DFT results

PET-OMat-S (machine-learned potential) predicts that Y4Fe4B3C in I4mm (remark: doubtful: it relaxed to a cell whose proportions differ from the given one's by over 8%) has a heat of formation of -0.35 eV atom⁻¹.
GGA-PBEsol predicts that Al2S2Se in I41md, No. 109 has a volume per atom of 24.0 Å³/atom.
HSE06 predicts that Ti3TaC2N2 in P4/mmm, No. 123 has a density of states within about 0.2 eV of the Fermi energy of 0.284 states/eV per atom.
HSE06 predicts that Sr2ScTaO6 in P4/mmm has a heat of formation of -3.31 eV atom⁻¹.
r²SCAN predicts that Ag2CdSnBr6 in R3 has a wavenumber of the lowest-lying optical phonon at the Brillouin zone centre (negative if imaginary) of 37.29 cm⁻¹, an ε∞ (isotropic average) of 4.909 and a long-wavelength index of refraction (isotropic average) of 2.216.
rVV10 predicts that PtSnTiS6 in P3m1, No. 156 has a heat of formation of -0.78 eV atom⁻¹.
rMS-RPBEl predicts that TiAg2Li2Se4 in C222, No. 21 has a heat of formation of -0.71 eV atom⁻¹.
r²SCAN gives C11b AlCr2 in I4/mmm, No. 139 a density of states within about 0.2 eV of the Fermi energy of 0.786 states/eV per atom and a Fermi-surface average of vF of 2.993 10⁵ m/s.
TASK predicts that BeCdSi2As4 in I-4 (-2.25% uniaxial strain along [001]) has a theoretical bandgap of 1.96 eV.
r²SCAN predicts that Mg2Ag2Sr3P4 in P-3m1, No. 164 ((10-10) biaxial strain, ε = +1%) has a wavenumber of the lowest-lying optical phonon at the Brillouin zone centre (negative if imaginary) of 54.45 cm⁻¹.
GGA-PBEsol gives Hg4Si3GeSe4 in Cm, No. 8 a theoretical bandgap of 0.00 eV.
HSE06 gives V6WSi in Pm-3 a density of states within about 0.2 eV of the Fermi energy of 0.478 states/eV per atom, a Voigt–Reuss–Hill shear modulus of 87.38 GPa, an isotropic Young's modulus in the Voigt–Reuss–Hill (VRH) scheme of 231.5 GPa, an elastic constant C11 of 333.0 GPa, an elastic constant C12 of 163.9 GPa and an elastic constant C44 of 89.32 GPa.
GGA-PBEsol gives Ti2K2F4BrCl3 in I4mm, No. 107 an E_mix (ref. KTiF2Cl2 and KTiF2Br2, both P4/mmm) of 1.859 meV atom⁻¹, a νH of 0.288, a longitudinal sound speed in the polycrystalline material of 5.362 km/s, an isotropic aggregate VS of 2.925 km/s and a Debye characteristic temperature from elastic data of 351.5 K.
PET-OMat-S (machine-learned potential) gives SnAuPdAg3 in P1, No. 1 a compression modulus of 97 GPa.
BEEF-vdW predicts that InGaAl2Sb3As in Cm has an isotropic aggregate VS of 2.427 km/s and a Debye characteristic temperature from elastic data of 257.6 K.
SOGGA11 gives Na2CsSbS4 in I-42m, No. 121 an ε∞ (isotropic average) of 3.387, a long-wavelength index of refraction (isotropic average) of 1.841 and a signed birefringence (nε − nω) of 0.000.
optB88-vdW predicts that Sn2SrCs2Se4 in C2/m, No. 12 has a reciprocal of the direction-averaged inverse hole effective mass of 0.702 m_0, a Voigt–Reuss–Hill shear modulus of 9.97 GPa, an isotropic Young's modulus in the Voigt–Reuss–Hill (VRH) scheme of 25.76 GPa, a νH of 0.292, a longitudinal sound speed in the polycrystalline material of 2.723 km/s and an isotropic aggregate VS of 1.475 km/s.
SevenNet-l3i5 (machine-learned potential) predicts that Hf2GaC in R-3m (-1.5% uniaxial strain along [11-20]) has a volume per atom of 16.4 Å³/atom.
r²SCAN predicts that AgLaO in P4/nmm, No. 129 has a calculated density of 6.804 g cm⁻³, a mean nearest-neighbour (NN) spacing of 2.588 angstrom, a length of lattice vector a of 4.041 angstrom, a unit-cell parameter c of 7.853 angstrom and an avg. NN distance at the Ag site (9 neighbors) of 3.303 angstrom.
GAM gives HgCs4P2 in R-3m, No. 166 a Debye characteristic temperature from elastic data of 104.4 K.
GGA-PBEsol predicts that ZrScBa2O6 in Fm-3m, No. 225 has a compression modulus of 141 GPa.
rev-vdW-DF2 predicts that SnHf2STe5 in Cm, No. 8 has a theoretical bandgap of 0.00 eV.
PET-OMat-S (machine-learned potential) predicts that ZnAuPt in I4mm, No. 107 has a volume per atom of 15.8 Å³/atom.
WC predicts that Sc2InGaN4 in Pm has a heat of formation of -1.19 eV atom⁻¹.
GGA-PBEsol gives InAgC4N4 in P-43m, No. 215 a theoretical lowest direct band-gap energy E_dir of 4.107 eV.
GGA-PBEsol predicts that Ti2MnRu in Fm-3m has a density of states within about 0.2 eV of the Fermi energy of 0.719 states/eV per atom, a Fermi-surface average of vF of 4.125 10⁵ m/s, a spin polarization ratio near the Fermi energy of -26.56 % and a largest atomic spin magnetic moment of 0.519 Bohr magnetons.
MACE-MPA-0 (machine-learned potential) gives alpha-Pt2Si (+1% [001] uniaxial strain) (remark: without LO-TO splitting) a maximum zone-center phonon frequency (no LO-TO splitting) of 306 cm⁻¹.
HSE06 predicts that Sn2SiGe2 in Imm2 has a volume per atom of 26.8 Å³/atom.
GGA-PBEsol gives Ga5P3Se3 in Pmm2 a volume per atom of 22.0 Å³/atom.
HSE06+D3 gives α-KrF2 (P = 2 GPa) a wavenumber of the lowest-lying optical phonon at the Brillouin zone centre (negative if imaginary) of 155.9 cm⁻¹.
MACE-MPA-0 (machine-learned potential) gives CaNb2Ir2 in I4/mmm a Voigt–Reuss–Hill shear modulus of 45.08 GPa, an isotropic Young's modulus in the Voigt–Reuss–Hill (VRH) scheme of 121.2 GPa, an elastic constant C11 of 199.1 GPa, an elastic constant C12 of 84.74 GPa, an elastic constant C13 of 106.2 GPa and an elastic constant C33 of 171.8 GPa.
PET-MAD-S 1.6+D3(BJ) (machine-learned potential) gives SnGe3S8 in C2/m, No. 12 a compression modulus of 49 GPa.